Q: What does HSEsol give for C2H6Cl2STe (space group P2_1, monoclinic) (lattice fixed to that of C2H6Cl2SSe)?
A: The computed band gap is 3.32 eV.

Q: What does QSGW give for 2H delafossite CuAlO2?
A: The computed band gap is 4.44 eV.

Task: estimate the rev-vdW-DF2 result for CrB-type NbB (space group Cmcm, orthorhombic) (under biaxial strain of +3% in the (010) plane).
Answer: computed band gap 0.00 eV
In the lab, unstrained NbB (B_f, Cmcm) shows a band gap of 0 eV (a metal, no gap).

Q: What does DFT-r2SCAN give for Bi2ScS4Cl (space group C2/m)?
A: The computed band gap is 2.13 eV.

Task: estimate the HISS result for C10H12As2O8S2 (space group P-1, triclinic).
Answer: computed band gap 1.95 eV

Task: estimate the r2SCAN+rVV10 result for Ta4AuC2As (space group P-6m2, hexagonal) (under biaxial strain of -1.6% in the (0001) plane).
Answer: computed band gap 0.00 eV

Task: estimate the DFT-HSE06 result for Pt3Ni3Zn2 (space group Pmmm, orthorhombic).
Answer: computed band gap 0.00 eV

Task: estimate the OFR2 result for Ta2Ni3 (space group P4/nmm, tetragonal) (under biaxial strain of -1% in the (001) plane).
Answer: computed band gap 0.00 eV

Task: estimate the DFT-HSE06 result for Ge2N2O (space group Cmc2_1, orthorhombic) (under +2.25% shear between [100] and [010]).
Answer: computed band gap 4.53 eV

Task: estimate the mBEEF result for Pb3Cd2S3Te2 (space group R3m, rhombohedral) (ε = +3% along [1-100], all other strain components zero).
Answer: computed band gap 0.92 eV

Q: What does DD-r2SCANH give for CaS2 (space group Pna21)?
A: The computed band gap is 3.61 eV.

Task: estimate the HSE12s result for Nb3Ru4In (space group R-3m, rhombohedral).
Answer: computed band gap 0.00 eV